DFT results

LaCo5 in Cccm, no. 66, [010] axis strained uniaxially by -3.6% by DFT-LDA => longest distance from La to its first shell of neighbours 3.158 Å, mean transverse strain 1.411 %
orthorhombic lanthanum dititanate in Cmc2_1, no. 36 by DFT (r2SCAN) => longest distance from La to its first shell of neighbours 3.082 Å
La3NbO7 in Cmcm, no. 63, (001) in-plane biaxial strain of +2% by DFT (PBE) => longest distance from La to its first shell of neighbours 2.844 Å, strain normal to the (001) plane -1.183 %
YLaSiGeO7 in P1, no. 1, (010) in-plane biaxial strain of +1.2% by DFT (PBEsol) => longest distance from La to its first shell of neighbours 2.574 Å, strain normal to the (010) plane -1.164 %
La2Pd2ZnSn in Pc, no. 7, (100) in-plane biaxial strain of -1.2% by DFT (PBEsol) => longest distance from La to its first shell of neighbours 3.977 Å, strain normal to the (100) plane 2.055 %
LaBi2 in Cmce, no. 64, (010) in-plane biaxial strain of -1% by DFT (PBEsol) => longest distance from La to its first shell of neighbours 3.508 Å, strain normal to the (010) plane 0.516 %
La2V2O9 in C2/m, no. 12, at 2.5 GPa by DFT (PBEsol) => longest distance from La to its first shell of neighbours 2.612 Å, change in volume -1.755 %
La4Mn3FeSi4 in Pmm2, no. 25 by DFT (PBEsol) => longest distance from La to its first shell of neighbours 3.363 Å
LaLuO3 in C2/m, -1% uniaxial strain along [100] by DFT (r2SCAN) => longest distance from La to its first shell of neighbours 2.662 Å, mean transverse strain 0.394 %
SrLa2SnO6 in P2_1/c, no. 14, at 1.5 GPa by DFT (PBEsol) => longest distance from La to its first shell of neighbours 2.569 Å, change in volume -1.610 %
LaSO in Cmce, no. 64, [100] axis strained uniaxially by -0.75% by DFT (PBEsol) => longest distance from La to its first shell of neighbours 2.402 Å, mean transverse strain 0.194 %
LaAsTe in Pnma, no. 62, (001) in-plane biaxial strain of +3.6% by DFT (r2SCAN) => longest distance from La to its first shell of neighbours 3.353 Å, strain normal to the (001) plane -2.451 %